Computed values

CHGNet 0.3.0 (machine-learned potential) gives TiWO4 (Cmmm) (remark: doubtful: it relaxed to a cell whose proportions differ from the given one's by over 8%) a V/N of 11.6 A^3/atom.

GGA-PBE predicts that Ga$_8$As$_5$Sb$_3$ (Cm) (+1.5% uniaxial strain along [001]) has an a of 13.86 angstrom, a lattice constant b of 4.179 angstrom, a c-axis lattice parameter of 14.74 angstrom, a volumetric mass density of 5.124 g/cc, a ⟨d$_{NN}$⟩ of 2.529 angstrom and a shortest As–neighbor distance in the first coordination shell of 2.474 angstrom.

MACE-MPA-0+D3(BJ) (machine-learned potential) predicts that Ga$_2$TeSe (P$\bar{3}$m1) (-0.75% uniaxial strain along [1-100]) has a lowest optical-branch frequency at the BZ center (negative for an imaginary mode) of 22.39 cm-1.

GGA-PBE predicts that BaSrCu$_2$O$_4$ (Amm2) (-0.8% uniaxial strain along [100]) has an a of 4.027 angstrom, a lattice constant b of 3.844 angstrom, a c-axis lattice parameter of 16.52 angstrom, a volumetric mass density of 5.405 g/cc, a ⟨d$_{NN}$⟩ of 2.083 angstrom and a shortest Cu–neighbor distance in the first coordination shell of 1.887 angstrom.